Crystal  Symmetry  System  Method  Result
tetragonal gallium aluminum antimonide Ga₂AlSb₃  I-4m2, tetragonal  for T = 600 K  r²SCAN+rVV10  phonon thermal conductivity 15 W/m·K; isotopically pure lattice thermal conductivity 15 W/m·K; phonon thermal conductivity κ_ph in grains of size 100 nm 5.1 W/m·K; lattice thermal diffusivity 11 mm²/s; constant-volume heat capacity 1.42 MJ/(m³ K); C_v-weighted anharmonic phonon linewidth as % of frequency 1.3
orthorhombic ordered Hf₀.₅Zr₀.₅O₂  Cmmm, orthorhombic  Zr 3d5/2 core-level photoemission  HSE06  core-level binding energy referenced to the VBM 178.22 eV